Simulation summary

Calculations on an O atom (bonded to 2 In, 1 Ga and 1 Zn; 2.66 Å from the defect) at interstitial H (charge -1; as H on metal; nearest metals Ga at 1.6 Å, In at 2.5 Å, In at 2.5 Å, Zn at 2.6 Å and Ga at 2.6 Å) in low-density amorphous InGaZnO$_{4}$ (5.53 g/cm³) with HSE06 on r2SCAN geometries (remark: such values missed their lab check; a learned potential made the glass; usually not the lowest form at this charge) yield an oxygen-17 quadrupolar coupling C_Q of -1.89 MHz.